With r2SCAN, we obtain for an O atom (bonded to 1 In, 1 Ga and 1 Zn; 3.06 Å from the defect) at an O vacancy holding one H (charge -1; as H on metal; the missing O was bonded to 2 In and 1 Ga; nearest metals Ga at 1.8 Å, In at 2.2 Å, In at 2.5 Å, Ga at 3.2 Å and In at 3.5 Å) in low-density a-InGaZnO$_4$ model with ρ = 5.24 g·cm⁻³ (remark: not checked against measurements; a learned potential made the glass; metals trap two of the electrons, and in HSE06 such forms are almost never as stable as charge +1; includes a lasting rearrangement of the glass; without the cell's charged background, about 0.2 eV higher per unit of positive charge; with the core hole its sign may differ) an initial-state oxygen 1s core-electron binding energy minus its mean value in the film without defects of 0.06 eV and an O 1s binding energy shift in the initial-state approximation, relative to the same atom without the defect of 0.19 eV.